Calculated properties

Formula & Symmetry & Case & Method & Remark & Result & experimental value \\
\hline
chalcopyrite AgInS2 & I-42d & - & M11 & - & calculated max. energy gap near EF 6.080 eV; calculated occupied-unoccupied gap 6.080 eV & band gap = 1.9 eV (chalcopyrite, 298 K, low-temperature form) \\
KRh2P2 & I4/mmm & (101) surface, 7.4 Å film & PBEsol & - & WF 4.39 eV & - \\
VSiO3 & C2/c & (001) surface, 5.0 Å film & r2SCAN & not the ground state & E_vac − E_CBM 4.02 eV & - \\
YbCr4Al8 & I4/mmm, tetragonal & cobalt dopant on a chromium site, 25% Co substitution & PBEsol & - & spin polarisation near the Fermi level -2.91 %; total magnetization of the cell 4.175 μB; maximum spin magnetic moment on a single atom 2.015 μB & - \\
Mn3Co & Fm-3m, cubic & (110)-oriented surface, 7.9 Å thick layer & PBEsol+DMFT & - & maximum long-time d-shell magnetic moment in the paramagnetic phase 3.818 μB; largest instantaneous d-electron local moment 3.914 μB & - \\
Pd2NiZn & P4/mmm, tetragonal & neutral zinc-on-palladium antisite, supercell size: 32 atoms & HSE06 & - & DOS within ~0.4 eV of EF 0.440 states/eV per atom & - \\
Pt2Cu5Ge & Pbam, orthorhombic & - & PBEsol & - & bulk modulus 189 GPa & - \\
VMo & P4/nmm, tetragonal & (110)-oriented surface, 10.8 Å thick layer & r2SCAN & - & DOS within ~0.2 eV of EF 0.865 states/eV per atom & - \\
Rh7Co2 & P-31m, trigonal & (0001)-oriented surface, 12.8 Å thick layer & optB86b-vdW & not the ground state & DOS within ~0.2 eV of EF 1.544 states/eV per atom; spin polarisation near the Fermi level -4.67 %; maximum spin magnetic moment on a single atom 1.856 μB & - \\
GaBAs2 & Fmm2, orthorhombic & neutral gallium-on-boron antisite (site 1 of 2), 32-atom supercell, referenced to the pure elements & PBEsol+D3(BJ) & doubtful: it includes the strain energy of another functional's geometry & E_form -0.65 eV & - \\
IrPt2Sn4 & R-3m, rhombohedral & - & PBEsol & - & C33 220.8 GPa; C44 50.76 GPa; Poisson's ratio (Hill) 0.352; polycrystalline P-wave velocity 3.959 km/s; transverse sound velocity vt of the polycrystalline aggregate 1.891 km/s; θD from elastic constants 230.4 K & - \\
SrPdAgSi2 & I-4m2, tetragonal & (100)-oriented surface, 6.5 Å thick layer & r2SCAN & - & DOS within ~0.2 eV of EF 0.574 states/eV per atom & - \\
Y2TaNbO8 & Cm & V substituting for Ta, 1 in 4 & r2SCAN+rVV10 & - & substitution energy E_sub 2.49 eV & - \\
CdHgZn2Te4 & Amm2 & neutral Cd-on-Hg antisite, 32-atom cell, from the pure elements & r2SCAN+rVV10 & - & E_form -0.71 eV & - \\
Co2AgAl & P-6m2, hexagonal & (11-20)-oriented surface, 6.7 Å thick layer & HISS & - & calculated bandgap energy 0.00 eV & - \\
aluminum antimonide & - & sodium dopant on an aluminum site, 1 out of 16 & HSE06 & doubtful & total magnetization of the cell 0.250 μB; maximum spin magnetic moment on a single atom 0.028 μB & - \\
ZrMnPt2 & I-4m2 & (100) surface, 7.8 Å film & vdW-DF-C09 & - & DOS within ~0.2 eV of EF 0.899 states/eV per atom; spin polarisation near the Fermi level -20.85 %; maximum spin magnetic moment on a single atom 3.959 μB & - \\
W3ReSe4Te4 & Imm2, orthorhombic & arsenic dopant on a selenium site (next to 3 W), 25% As substitution & HSE06+D3(BJ) & - & DOS within ~0.4 eV of EF 0.236 states/eV per atom & - \\
CdAl4Sb4S & R3m, rhombohedral & - & HSE06 & - & volume 28.6 Å³/atom & - \\
Sr4PbSe5 & I4/m, tetragonal & neutral strontium vacancy, 30-atom supercell, referenced to the pure elements & SevenNet-0+D3(BJ) (machine-learned potential) & - & E_form 5.68 eV & - \\
MnP-type NiSi & Pnma & (001) surface, 8.3 Å film & PET-OMat-S (machine-learned potential) & - & surface energy per unit area 1.81 J/m² & - \\
Sc3MoN4 & P2/c, monoclinic & neutral molybdenum vacancy, 32-atom supercell, referenced to the pure elements & PET-MAD-S 1.6 (machine-learned potential) & - & E_form 2.57 eV & - \\
ordered Hf0.25Zr0.5Ti0.25Si2 & Amm2, orthorhombic & neutral hafnium-on-zirconium antisite, 36-atom supercell, referenced to the pure elements & r2SCAN & - & E_form 0.30 eV & - \\
PtSSe & P-3m1, trigonal & atomically thin sheet, thickness 1 layer & r2SCAN+D3(BJ) & - & average distance from each atom to its closest neighbor 2.437 Å; vertical distance between the top and bottom atoms 2.575 Å; unit-cell parameter a 3.605 Å & - \\